BaMgGe, thin (100)-oriented layer, approximately 12 Å thick by DFT-PBE → WF 2.94 eV
TaCu (10-10) in R-3m, film 4.0 angstroms in thickness by DFT-PBE → WF 4.21 eV
FeCrSi2 (001) in P21, film 13.5 angstroms in thickness by DFT-PBEsol → WF 4.72 eV
FeSi-type PtGa (110), film 6.9 angstroms in thickness by DFT-PBE → WF 4.49 eV
α-lithium aluminum oxide (10-10), film 8.2 angstroms in thickness by TPSS → WF 6.05 eV
WGeSi in Cmmm, (010) surface, 12.1 Å film by DFT-PBE → WF 4.34 eV
NbWSe4 in C2/m, isolated sheet, 1L by r2SCAN+D3(BJ) → WF 5.49 eV
NbAl12 in Im-3, (001) surface, 3.8 Å film by DFT (LDA) → WF 4.17 eV
MnVP2 (010) in Pmn21, film 10.6 angstroms in thickness by DFT-PBEsol (remark: doubtful) → WF 4.85 eV
zinc-blende GaBi in F-43m, (110) surface, 6.7 Å film by DFT-r2SCAN (remark: doubtful) → WF 4.19 eV
TiNbN2 (11-20) in P-6m2, film 8.9 angstroms in thickness by rev-vdW-DF2 → WF 4.17 eV
titanium monoselenide (10-10) in P63/mmc, film 8.7 angstroms in thickness by DFT-PBEsol → WF 3.90 eV
delta-tungsten mononitride (11-20), film 7.1 angstroms in thickness by PW91 → WF 4.26 eV [measured: WN (phase not stated): work function = 5 eV (capacitor top electrode material)]
NbMoS4 in Cm, isolated sheet, N = 2 layers by PBE+D3(BJ) → WF 6.04 eV
4H-silver (0001) in P63/mmc, film 11.7 angstroms in thickness by DFT (LDA) → WF 4.88 eV [measured: Ag (Fm-3m): work function = 4.74 eV]
VWCo2Si2 (010) in Pmc21, film 20.4 angstroms in thickness by DFT-PBEsol → WF 4.48 eV